Q: What does LDA give for Ca3MgZn2N2Sb2 in Pm?
A: The DOS within ~0.2 eV of EF is 0.052 states/eV per atom.

Task: estimate the GGA-PBEsol result for titanium tin nitride (Ti4SnN2) in Cmcm.
Answer: E_f -1.28 eV/atom

Task: estimate the HISS result for Ba2Pt6Si in C2/m.
Answer: calculated E_gap 0.00 eV

Q: What does GGA-PBEsol give for GaAl4AsSb4 in Imm2 (P = 1 GPa)?
A: The average electron effective mass is 0.09 m₀.

Q: What does LDA give for Ta6CrOsRu4 in Immm?
A: The calculated E_gap is 0.00 eV.

Q: What does LAK give for Pb5S2SeTe2 in I4mm (ε_biax = +2.4% in the (110) plane)?
A: The average electron effective mass is 1.38 m₀.

Task: estimate the MACE-MPA-0 (machine-learned potential) result for IrPdGe2Si2 in R-3m.
Answer: bulk modulus 138 GPa

Q: What does LAK give for SiC in P-4m2?
A: The DOS within ~0.2 eV of EF is 0.235 states/eV per atom.

When unstrained AgInSe2 (I-42d) is measured, the band gap is 1.23 eV (approximate).
Task: estimate the HSE06 result for silver indium selenide (AgInSe2) in P4_2/m (uniaxial [100] strain of -1%).
Answer: calculated minimum direct band gap 3.536 eV, orientationally averaged effective hole mass (harmonic average) 1.067 m₀, strain-induced change in total energy -0.126 meV/atom and σ (uniaxial, tension positive) -0.090 GPa

Q: What does PET-OMat-S (machine-learned potential) give for Sr3Ag2Zn2P4 in P-3m1 (+1.2% biaxial strain in the (10-10) plane)?
A: The volume per atom is 23.1 Å³ per atom.

Q: What does GGA-PBEsol give for tantalum cobalt silicide (TaCoSi) in F-43m?
A: The volume per atom is 14.4 Å³ per atom.

Q: What does GGA-PBEsol give for orthorhombic ZnGeN2 (uniaxial [001] strain of +1%)?
A: The average electron effective mass is 0.18 m₀.

Task: estimate the MACE-MPA-0 (machine-learned potential) result for lanthanum ruthenium carbide (LaRuC2) in Cmcm.
Answer: lowest q = 0 optical phonon frequency ν_opt (minus sign if imaginary) -33.00 cm⁻¹

Task: estimate the GGA-PBEsol result for the W-Pd-Cu compound WPd3Cu2 in P4/mmm (ε_biax = -1% in the (001) plane).
Answer: DOS within ~0.2 eV of EF 0.590 states/eV per atom, strain-induced change in total energy 1.842 meV/atom and avg. in-plane stress (+ = tension) -2.268 GPa

Q: What does GGA-PBEsol give for Sc5Ag4Sn in P4/mmm?
A: The volume per atom is 19.9 Å³ per atom.

Task: estimate the r²SCAN result for Cr4NiGaC2 in P-6m2 (+1.5% uniaxial strain along [11-20]).
Answer: ⟨ε⊥⟩ -0.383 %